{"compound": "RhLuF6", "space_group": "#148", "method": "PET-OMat-S (machine-learned potential)", "volume [Å³ per atom]": 15.5}
{"compound": "BaSr2S3", "space_group": "P-3m1", "method": "PET-MAD-S 1.6 (machine-learned potential)", "volume [Å³ per atom]": 29.4}
{"compound": "CdHgZn5S7", "space_group": "R3m", "method": "DFT-r2SCAN", "volume [Å³ per atom]": 21.2}
{"compound": "Rb2AsPSe6", "space_group": "#44", "method": "PBEsol+D3(BJ)", "remark": "doubtful: it relaxed to a cell whose proportions differ from the given one's by over 8%", "volume [Å³ per atom]": 26.9}
{"compound": "TiRhAg2", "space_group": "I4/mmm", "system": "at 4.5 GPa", "method": "HISS", "volume [Å³ per atom]": 15.1}
{"compound": "Zn4Cu6VTa", "space_group": "#139", "system": "under an applied pressure of 15 GPa", "method": "MACE-MPA-0 (machine-learned potential)", "volume [Å³ per atom]": 12.0}
{"compound": "Ga5AgS4Se4", "space_group": "#111", "method": "OFR2", "volume [Å³ per atom]": 22.8}
{"compound": "CaSr2BaS4", "space_group": "#10", "method": "PET-OMat-S (machine-learned potential)", "volume [Å³ per atom]": 28.3}
{"compound": "ordered In0.5Al0.5O", "space_group": "#194", "method": "DFT (LDA)", "volume [Å³ per atom]": 11.4}
{"compound": "V3C2N", "space_group": "Immm", "system": "+1.5% biaxial strain in the (001) plane", "method": "DFT-HSE06", "volume [Å³ per atom]": 8.8}
{"compound": "Be2CdZnTe4", "space_group": "P3m1", "method": "PBEsol+U", "volume [Å³ per atom]": 26.4}
{"compound": "Al2CuSe4", "space_group": "#111", "method": "PET-OMAD-S (machine-learned potential)", "volume [Å³ per atom]": 22.6}